r2SCAN ΔSCF on r2SCAN+rVV10 geometries predicts that a Cl atom (bonded to 2 Y of the surface) of reacted MoO2Cl2 (split into ClMoO2 (on O and Y) and Cl (on Y)) on Y2O3(111) (bixbyite, hydroxylated, bridging OH: 3.1 nm⁻²) (coverage 0.52 per nm²) (remark: its lab check passed, but had no case like this; other products may be lower) has a Cl 2p3/2 binding energy (referenced to the vacuum level of the adsorbate-free surface, calibrated to one measured line) of 201.84 eV.
r²SCAN gives Nb_Ge-doped rutile-type GeO2 (P42/mnm) at 6.25% Ge-site occupancy (2.2×10^21 cm^-3) (periodic array of neutral dopants, at the undoped r2SCAN lattice, no spin-orbit coupling) (remark: not checked against measurements) a computed mean energy of the majority-spin in-gap impurity band above the valence band maximum of 2.47 eV, a computed offset from the valence band maximum to the bottom of the majority-spin in-gap dopant band of 2.35 eV, a computed top of the majority-spin in-gap impurity band relative to the VBM of 2.55 eV, a proportion of majority-spin in-gap impurity band states occupied by electrons of 100 %, a fraction of the majority-spin in-gap impurity band localized on Nb of 79 % and a weight on the first coordination shell of Nb of the majority-spin impurity band (IB) within the bandgap of 4 %.
DD-PBE0 on HSE06 geometries gives the point defect Fe_Hf in hafnium zirconate (HfZrO4) (No. 7) (polar orthorhombic phase, Hf and Zr in alternate (001) planes, charge +1, spin 5/2, about C1 symmetry, nucleus: Fe with 6 O at 1.86 to 2.16 Å, part of the defect and with the most spin) (remark: a lower, rearranged state exists) a spin-up minus spin-down electron count in the atom's Voronoi cell of 3.606 electrons.
RPBE ΔSCF on r2SCAN+rVV10 geometries gives a Cl atom (bonded to 3 Co of the surface; one of 3 alike) of reacted PCl3 (split into P (on Co) and 3 × Cl (on Co)) on bare Co(0001) (coverage 1.19 per nm²) (remark: not checked against measurements; other products may be lower) a Cl 2p3/2 binding energy shift relative to Cl bonded to P in gas-phase PCl3 (work function of the adsorbate-free surface added) of -2.91 eV.
HSE06 on r2SCAN geometries gives Si (Fd-3m) with Mg on 1.56% of the Si sites (7.7×10²⁰ cm⁻³) (periodic array of neutral dopants, at the undoped r2SCAN lattice, no spin-orbit coupling) (remark: not checked against measurements; its carriers are neither clearly free nor bound; the valence band edge is ill-defined) a shift of the lowest minority-spin VBM-derived level upon doping of -0.330 eV, a minority-spin spectral weight of the lowest level of the split valence band edge of 56 %, a doping-induced energy shift of the second-lowest VBM sublevel, minority spin of 0.734 eV and a spectral weight of the second-lowest-energy component of the split valence band maximum in the minority-spin channel of 42 %.
r²SCAN gives C on Si's site next to Ge on Si's site in β-Si3N4 (P63/m) (net spin 0 μB at charge 0 and 1 μB at charge -1, in a metastable form at charge 0) (remark: such barriers missed their lab check, and real ones can be far lower) a classical activation energy for hole capture at charge -1, from the CC diagram of 2.44 eV.
RPBE//rev-vdW-DF2 predicts that Co(acac)3 adsorbed on Si-terminated CoSi2(111) precovered with 16.1 Si per nm² (1.49 nm² cell, acac: acetylacetonate) (remark: the same calculation in rev-vdW-DF2 missed its lab check on clean surfaces; it binds differently on the clean surface) has a weakening of adsorption relative to the clean surface (positive if weaker) of -0.33 eV.
PBEsol gives zb-GaN:Mg,Mo with Mg on 25% and Mo on 8.33% of cation sites (stress-free, one quasi-random Ga32Mg12Mo4N48 cell) (remark: not checked against measurements) a ΔE relative to wurtzite of -17.2 meV per formula unit.
r2SCAN+rVV10 on rev-vdW-DF2 geometries gives an ordered monolayer of the thiol C6H6S (R-SH → RS* + ½ H2, R = phenyl) on adsorbate-free RuAl(110) (3.99 molecules per nm², 2 per cell) (remark: this kind of calculation missed its lab check; r2SCAN+rVV10's magnetism here may be an artefact; such changes were mostly too negative; a ring has leant over, and binds through its carbons) a ΔWF upon coating of -1.68 eV.
all-electron r2SCAN ΔSCF on r2SCAN+rVV10 geometries predicts that an N atom (bonded to 3 O) of gaseous nitric acid (HNO3) (isolated molecule) has a N 1s binding energy shift relative to N bonded to 3 H in gas-phase NH3 of 8.83 eV.
HSE06 predicts that Mg_In–Ga_In in bixbyite diindium trioxide (No. 206) (charge 0, spin 1/2, on the In site with 6 O at a mean 2.18 Å and the In site with 6 O at a mean 2.19 Å, about C1 symmetry) (remark: a lower, rearranged state exists) has an integrated spin density summed over all Ga sites of -0.01 electrons, an integrated spin density summed over all In sites of -0.01 electrons, an integrated spin density summed over all Mg sites of -0.01 electrons and an integrated spin density summed over all O sites of 1.03 electrons.
HSE06 on r2SCAN geometries predicts that an In atom (bonded to 6 O at 2.10 to 2.37 Å) in amorphous 2:1:3 indium-gallium-zinc oxide (defect-free, quenched sample 3) (remark: such values missed their lab check, which had only other elements; a learned potential made the glass; the sign means little, as η is near 1) has a C_Q(¹¹⁵In) of 198 MHz.
HSE06 predicts that the point defect Ta_i in magnesium aluminium oxide spinel (No. 227) has a nearest-neighbour Ta–O distance, charge state +5 of 1.90 Å, a nearest-neighbour Ta–O distance, charge state +4 of 1.97 Å, a nearest-neighbour Ta–O distance, charge state +3 of 2.03 Å, a nearest-neighbour Ta–O distance, charge state +2 of 2.11 Å, a nearest-neighbour Ta–O distance, charge state +1 of 1.87 Å and a nearest-neighbour Ta–O distance, charge state 0 of 1.88 Å.
optB88-vdW//rev-vdW-DF2 gives the reaction Ni(tmeda)Cl* → NiCl* + tmeda* on Al-terminated Ni2Al3(10-11) (tmeda: tetramethylethylenediamine) (remark: the same calculation in rev-vdW-DF2 missed its lab check; the saddle is mainly another motion than the bond's breaking) a barrier height from the adsorbed reactant to the transition state of 0.60 eV.
ωB97X-D3(BJ) gives the reactant complex of the gas-phase protolysis Co(Me-amd)2 + N2H4 → Co(Me-amd)(NH2NH) + HMe-amd (quartet; HMe-amd: N,N'-dimethylacetamidine, Me-amd: N,N'-dimethylacetamidinate) a H–N separation for the bond created by the reaction of 2.23 Å and a bond order (Mayer) of the H–N bond formed on going from reactants to products of 0.00.
HISS predicts that C on Si's site near the interface of SiO2 on the polar faces of 4H-SiC (model 3) (1.6 Å into the 4H-SiC from interface 2, the C face, (000-1), of 4H-SiC against SiO2, at a site bonded to 4 C) (remark: one site in one model; a metastable level in HSE06; includes a wider rearrangement of the stack; the same calculation in HSE06 missed its lab check) has a (-1/-2) charge transition level above the VBM of 4H-SiC of 3.40 eV.
r2SCAN+rVV10 gives a parallel-plate capacitor of wurtzite-type Al0.67Sc0.33N(0001) with both Pt(111) plates grounded (8 cation planes thick, ordered alloy with zigzag chains of the rarer cation, fcc Pt strained to fit the film, single domain, with 1/3 F added for each outermost cation at its top interface, polarized toward the top interface) (remark: the same calculation in HSE06 missed its lab check) an electron barrier height for polarization directed away from the interface of 1.74 eV, an electron Schottky barrier height with polarization pointing toward the interface of 0.93 eV, a hole Schottky barrier height with polarization pointing away from the interface of 1.34 eV and a φ_Bp at the interface where P points from the film into the electrode of 2.15 eV.
r²SCAN gives an O vacancy holding one H (charge -1; with two electrons trapped on metals) in amorphous 3:2:1 indium-gallium-zinc oxide (remark: not checked against measurements; a learned potential made the glass; with the core hole its sign may differ; most sites may ionize in a larger cell; some sites include a lasting rearrangement of the glass; most sites are probably less stable than at charge +1) a scatter (1σ) of the initial-state O 1s binding-energy shift among 32 sites, each averaged over the O within 4 Å of the defect, relative to the same atoms without it of 0.11 eV.
DD-r2SCAN + one-dimensional multiphonon theory with HSE06 coupling gives N on B's site in h-BN (P63/mmc) (net spin 0 μB at charge 0 and 1 μB at charge -1) (remark: a lower electronic state was found; the same atoms are lower as another defect; one vibration describes it poorly; from an extrapolated curve; such values missed their lab check badly, and real capture can be far faster) an electron capture cross section by direct multiphonon emission at room temperature for the defect in charge state 0 of 8.3e-20 cm².
rev-vdW-DF2 gives CH3C(O)CHCCH2* dissociation into CH3C(O)CHCCH* + H* on ScSi(010) (Sc/Si termination, c < a < b setting) (remark: this method missed its lab check) a barrier height from the adsorbed reactant to the transition state of 0.91 eV and an apparent activation barrier, referenced to the gas-phase reactant of -2.80 eV.
r2SCAN with half a core hole gives an O atom (neighbours Ga at 1.93 Å (which has 5 O), Ga at 2.04 Å (5 O), In at 2.28 Å (6 O), In at 2.32 Å (6 O)) in amorphous indium gallium oxide with an atomic In:Ga ratio of 1:2 (defect-free, quenched sample 4, 1 eV broadening, energy scale calibrated to ZnO's measured peak) (remark: such values missed their lab check; a learned potential made the glass) an O K-edge onset energy (σ = 0.25 Mb) of 532.16 eV, an O K-edge absorption centroid position in the 528–548 eV window of 538.61 eV, an E_peak (O K-edge XAS, peak 1 of 3) of 534.2 eV, a photon energy of O K-edge absorption peak 2 of 3 of 539.1 eV and an O K-edge XANES peak position (peak 3 of 3) of 545.8 eV.
DD-PBE0 on HSE06 geometries predicts that O_N–Li_Al in wurtzite aluminium nitride (charge 0, spin 1/2, about Cs symmetry, nucleus: N with 3 Al at 1.82 to 1.85 Å and 1 Li at 1.92 Å, 3.31 Å from the atom with the most spin, mean of 2 alike) (remark: the sign means little, as η is near 1) has a ¹⁴N NQCC of -0.52 MHz.
r2SCAN ΔSCF on r2SCAN+rVV10 geometries predicts that a surface Ge atom (bonded to 3 Ge, and to Si of the adsorbate; 0.4 Å below the adsorbate-free surface's top heavy atom) beside intact adsorbed Si2Cl6 on pristine p(2×2)-reconstructed Ge(100) with buckled dimers (coverage 0.78 per nm²) (remark: its lab check passed, but had no case like this; a 3p hole stands in for the 3d one; at best metastable, as a reacted form is lower) has a Ge 3d5/2 binding energy (referenced to the vacuum level of the adsorbate-free surface, calibrated to one measured line) of 33.82 eV, an E_B(Ge 3d5/2) − E_B(substrate Ge 3d5/2) of 0.02 eV, an initial-state contribution to the Ge 3d5/2 core-level shift relative to the substrate peak of -0.02 eV and a ΔBE_final(Ge 3d5/2) vs. substrate peak of 0.04 eV.
LC-ωPBE-D3(BJ)/SMD//B3LYP-D4 gives Si-O cleavage by aqueous HF/CH3COOH in a Si(OH)2F-OSiH3 cluster representing SiO2 (3 further explicit waters, etchant at 1 mol/L, its parts already together, associative path) (remark: this method missed its lab check) a ΔG_RC relative to isolated reactants (T = 25 °C) of 10.6 kJ/mol.